Computed values

rocksalt-structured GaN with substitutional Sc at a cation fraction of 20.8% (unstressed, disorder represented by a single Ga38Sc10N48 quasirandom cell) was studied in PBEsol (remark: the same calculation in r2SCAN+rVV10 missed its lab check), where its ΔE relative to wurtzite equals 505.0 meV per formula unit.

Within r2SCAN, zb-GaN:Nd with Nd on 8.33% of cation sites (unstressed, disorder represented by a single Ga44Nd4N48 quasirandom cell) (remark: not checked against measurements; sensitive to the k-mesh or electronic state) is found to have a ΔE relative to wurtzite of 21.4 meV per formula unit.

Within LDA, the layered hexagonal polymorph of AlN (kept unbuckled) with zinc on 12.5% of the metal sites and 4.17% of the nitrogen sites vacant for charge balance (unstressed, disorder represented by a single Al42Zn6N46 quasirandom cell) (remark: not checked against measurements) is found to have a ΔE relative to wurtzite of 167.1 meV per formula unit.

Within r2SCAN, rocksalt-structured AlN with substitutional Sc at a cation fraction of 16.7% (unstressed, disorder represented by a single Al40Sc8N48 quasirandom cell) (remark: the same calculation in r2SCAN+rVV10 missed its lab check) is found to have a ΔE relative to wurtzite of 269.5 meV per formula unit.

rocksalt-structured Al0.75Sc0.25N with substitutional La at a cation fraction of 8.33% (unstressed, disorder represented by a single Al32Sc12La4N48 quasirandom cell) was studied in HSE06 on r2SCAN+rVV10 geometries (remark: the same calculation in r2SCAN+rVV10 missed its lab check), where its ΔE relative to wurtzite equals 290.3 meV per formula unit.

Within PBEsol, GaN with dual cation substitution by Sr (8.33%) and Zr (8.33%) in the layered-hexagonal (h-BN-type) phase, layers held planar (unstressed, disorder represented by a single Ga40Sr4Zr4N48 quasirandom cell) (remark: not checked against measurements) is found to have a ΔE relative to wurtzite of 353.7 meV per formula unit.

Within r2SCAN, cubic rocksalt (B1) Zn0.67Mg0.33O doped with germanium on 2.08% of the cation sites, charge-balanced by vacancies on 2.08% of the cation sites (unstressed, disorder represented by a single Zn30Mg16GeO48 quasirandom cell) (remark: the same calculation in r2SCAN+rVV10 missed its lab check) is found to have a ΔE relative to wurtzite of 29.3 meV per formula unit.

ZB AlN:Mg,O (8.33% of cations replaced by Mg, 8.33% of anions by O) (unstressed, disorder represented by a single Al44Mg4N44O4 quasirandom cell) was studied in LDA (remark: not checked against measurements), where its ΔE relative to wurtzite equals 40.8 meV per formula unit.

Within PBEsol, layered hexagonal (held flat) GaN with Y on 41.7% of the cation sites (stress-free, one quasi-random Ga28Y20N48 cell) (remark: not checked against measurements) is found to have a ΔE relative to wurtzite of 159.7 meV per formula unit.

zb-GaN:Sc with Sc on 4.17% of cation sites (unstressed, disorder represented by a single Ga46Sc2N48 quasirandom cell) was studied in LDA (remark: not checked against measurements), where its ΔE relative to wurtzite equals 15.0 meV per formula unit.

Within PBEsol, zinc blende ZnO with Mg on 25% of the cation sites (stress-free, one quasi-random Zn36Mg12O48 cell) (remark: not checked against measurements) is found to have a ΔE relative to wurtzite of 20.2 meV per formula unit.

Within r2SCAN, AlN with dual cation substitution by Zn (33.3%) and Ta (16.7%) in the layered-hexagonal (h-BN-type) phase, layers held planar (unstressed, disorder represented by a single Al24Zn16Ta8N48 quasirandom cell) (remark: not checked against measurements) is found to have a ΔE relative to wurtzite of 135.7 meV per formula unit.

Within HSE06 on r2SCAN+rVV10 geometries, zinc and vanadium co-doped zinc blende AlN, 8.33 at.% Zn and 4.17 at.% V on the cation sublattice (unstressed, disorder represented by a single Al42Zn4V2N48 quasirandom cell) (remark: not checked against measurements) is found to have a ΔE relative to wurtzite of 85.8 meV per formula unit.

Within r2SCAN+rVV10, layered hexagonal (held flat) Al0.75Sc0.25N with Ti on 18.8% of the cation sites and compensating vacancies on 6.25% of the cation sites (stress-free, one quasi-random Al24Sc12Ti9N48 cell) (remark: not checked against measurements) is found to have a ΔE relative to wurtzite of 18.7 meV per formula unit.

GaN in the flat-layer P6_3/mmc-type hexagonal structure (planarity imposed), 41.7% of cation sites occupied by In (unstressed, disorder represented by a single Ga28In20N48 quasirandom cell) was studied in PBEsol (remark: not checked against measurements), where its ΔE relative to wurtzite equals 386.3 meV per formula unit.

magnesium and titanium co-doped zinc blende AlN, 16.7 at.% Mg and 16.7 at.% Ti on the cation sublattice (unstressed, disorder represented by a single Al32Mg8Ti8N48 quasirandom cell) was studied in r2SCAN+rVV10 (remark: not checked against measurements), where its ΔE relative to wurtzite equals 48.0 meV per formula unit.

Within PBEsol, Zn0.67Mg0.33O in the flat-layer P6_3/mmc-type hexagonal structure (planarity imposed), 8.33% of cation sites occupied by Be (unstressed, disorder represented by a single Zn28Mg16Be4O48 quasirandom cell) (remark: not checked against measurements) is found to have a ΔE relative to wurtzite of 82.1 meV per formula unit.

Within LDA, Al0.67Sc0.33N:Ca,O (layered hexagonal, planarity enforced, Ca = 4.17% of cations, O = 4.17% of anions) (unstressed, disorder represented by a single Al30Sc16Ca2N46O2 quasirandom cell) (remark: not checked against measurements) is found to have a ΔE relative to wurtzite of 46.3 meV per formula unit.

Within r2SCAN, rock salt GaN with Zn on 12.5% of the cation sites and Ti on 12.5% of the cation sites (stress-free, one quasi-random Ga36Zn6Ti6N48 cell) (remark: the same calculation in r2SCAN+rVV10 missed its lab check) is found to have a ΔE relative to wurtzite of 689.4 meV per formula unit.

GaN with dual cation substitution by Zn (12.5%) and Mo (4.17%) in the layered-hexagonal (h-BN-type) phase, layers held planar (unstressed, disorder represented by a single Ga40Zn6Mo2N48 quasirandom cell) was studied in r2SCAN+rVV10 (remark: not checked against measurements), where its ΔE relative to wurtzite equals 365.4 meV per formula unit.

Al0.75Sc0.25N in the flat-layer P6_3/mmc-type hexagonal structure (planarity imposed), 8.33% of cation sites occupied by Lu (unstressed, disorder represented by a single Al32Sc12Lu4N48 quasirandom cell) was studied in LDA (remark: not checked against measurements), where its ΔE relative to wurtzite equals 64.0 meV per formula unit.

AlN in the flat-layer P6_3/mmc-type hexagonal structure (planarity imposed), 8.33% of cation sites occupied by Yb (unstressed, disorder represented by a single Al44Yb4N48 quasirandom cell) was studied in LDA (remark: not checked against measurements), where its ΔE relative to wurtzite equals 165.2 meV per formula unit.

GaN with dual cation substitution by Mg (12.5%) and Zr (12.5%) in the layered-hexagonal (h-BN-type) phase, layers held planar (unstressed, disorder represented by a single Ga36Mg6Zr6N48 quasirandom cell) was studied in LDA (remark: not checked against measurements), where its ΔE relative to wurtzite equals 262.6 meV per formula unit.

rock salt Al0.75Sc0.25N with Ca on 18.8% of the cation sites and compensating vacancies on 6.25% of the N sites (stress-free, one quasi-random Al27Sc12Ca9N45 cell) was studied in r2SCAN+rVV10 (remark: this method missed its lab check), where its ΔE relative to wurtzite equals 33.7 meV per formula unit.

rocksalt-structured AlN with substitutional La at a cation fraction of 4.17% (unstressed, disorder represented by a single Al46La2N48 quasirandom cell) was studied in HSE06 on r2SCAN+rVV10 geometries (remark: the same calculation in r2SCAN+rVV10 missed its lab check), where its ΔE relative to wurtzite equals 417.7 meV per formula unit.

Within LDA, Sc-alloyed AlN in the layered hexagonal phase (layers held flat, 41.7% Sc on cation sites, ordered in full columns along c) (σ = 0, Al28Sc20N48 supercell) (remark: not checked against measurements) is found to have a ΔE relative to wurtzite of 30.2 meV per formula unit.

Within r2SCAN, rocksalt-structured AlN with substitutional Cr at a cation fraction of 41.7% (unstressed, disorder represented by a single Al28Cr20N48 quasirandom cell) (remark: the same calculation in r2SCAN+rVV10 missed its lab check; an electronic state is unsure; a structure has almost no gap, so the k-mesh may be too coarse; sensitive to the k-mesh or electronic state) is found to have a ΔE relative to wurtzite of -150.3 meV per formula unit.

Within r2SCAN+rVV10, zb-ZnO:Cd with Cd on 8.33% of cation sites (unstressed, disorder represented by a single Zn44Cd4O48 quasirandom cell) (remark: not checked against measurements) is found to have a ΔE relative to wurtzite of 17.5 meV per formula unit.

Within LDA, GaN in the flat-layer P6_3/mmc-type hexagonal structure (planarity imposed), 8.33% of cation sites occupied by Lu (unstressed, disorder represented by a single Ga44Lu4N48 quasirandom cell) (remark: not checked against measurements) is found to have a ΔE relative to wurtzite of 408.4 meV per formula unit.

Within r2SCAN+rVV10, zinc and titanium co-doped zinc blende AlN, 8.33 at.% Zn and 8.33 at.% Ti on the cation sublattice (unstressed, disorder represented by a single Al40Zn4Ti4N48 quasirandom cell) (remark: not checked against measurements) is found to have a ΔE relative to wurtzite of 28.1 meV per formula unit.

Within r2SCAN+rVV10, GaN with dual cation substitution by Ca (12.5%) and Ti (12.5%) in the layered-hexagonal (h-BN-type) phase, layers held planar (unstressed, disorder represented by a single Ga36Ca6Ti6N48 quasirandom cell) (remark: not checked against measurements) is found to have a ΔE relative to wurtzite of 300.0 meV per formula unit.

layered hexagonal (held flat) Zn0.67Mg0.33O with uncompensated vacancies on 6.25% of the O sites (unstressed, disorder represented by a single Zn32Mg16O45 quasirandom cell) was studied in PBEsol (remark: not checked against measurements), where its ΔE relative to wurtzite equals 68.1 meV per formula unit.